P₂Se (#11), point defect S_P (next to 3 P), 1-in-16 replacement; vdW-DF; theoretical HOMO-LUMO gap: 0.000 eV
In₇GaTe₄Se₄ (#6); rVV10 (remark: doubtful: the k-points may have missed a band edge, or a crossing of bands); theoretical HOMO-LUMO gap: 0.032 eV
wolframite-type indium vanadate (#13), point defect Mn_In, 1-in-4 replacement; r²SCAN; theoretical HOMO-LUMO gap: 0.388 eV
In₅GaAs₃Sb₃ (#156), point defect Inᵢ⁰, supercell size: 36 atoms; r²SCAN; theoretical HOMO-LUMO gap: 0.000 eV
Hg₃Se₂Te (#9), point defect Cl_Te, 1-in-6 replacement; HSE; theoretical HOMO-LUMO gap: 0.000 eV
Cd4Zn4S5Te3 (P3m1), neutral Te vacancy (next to 4 Zn), 48-atom cell; r²SCAN; theoretical HOMO-LUMO gap: 0.047 eV
ilmenite-type zinc metasilicate (#148), point defect Au_Si, 1-in-8 replacement; HSE; theoretical HOMO-LUMO gap: 2.123 eV; net spin magnetisation per cell: 1 μB; highest spin magnetic moment among all atomic sites: 0.385 μB
MgH₄O₂I₂ (#12), point defect Te_I, 1-in-6 replacement; DD-r2SCANH; theoretical HOMO-LUMO gap: 2.971 eV; net spin magnetisation per cell: 1 μB; highest spin magnetic moment among all atomic sites: 0.567 μB